Simulation summary

A neutral Ag-on-Pd antisite defect in AgPd2Sr5 (space group Fmmm, no. 69) (32-atom cell, from the pure elements) was studied in PET-MAD-S 1.6 (machine-learned potential), where its E_f equals 0.84 eV.

Within DFT (r2SCAN), In2AuAgNb2 (space group Amm2, no. 38) is found to have a theoretical E_gap of 0.00 eV.

Within PET-OMat-S+D3(BJ) (machine-learned potential), Sb2SSeTe (space group Pm, no. 6) is found to have an average volume per atom of 27.4 Å3/atom.

Within hybrid DFT (HSE06), Ca-site Y in perovskite rubidium calcium hydride (7.14% Y) is found to have a theoretical widest gap in the density of states around E_F of 3.839 eV and a largest on-site spin moment of 0.160 μ_B.

Neutral interstitial Sr in Mg2Sr6N (space group Fm-3m, no. 225) (36-atom cell) was studied in DFT-LDA, where its D(E) averaged from about 0.4 eV below to about 0.4 eV above E_F equals 0.945 states/eV per atom.

Within DFT-LDA, Cu2NiCo (11-20) (space group P-6m2, no. 187) (7.4 Å film) is found to have a workfunction of 4.43 eV.

Within SevenNet-0+D3(BJ) (machine-learned potential), a neutral Be-site vacancy in Be2RbF5 (space group C2, no. 5) (32-atom cell, from the pure elements) is found to have an E_f of 10.13 eV.

Within PET-OMat-S (machine-learned potential), a neutral Rh-on-Sb antisite (site 3 of 3) in La2Rh3AuSb4 (space group P-4m2) (30-atom cell, from the pure elements) is found to have an E_f of 2.11 eV.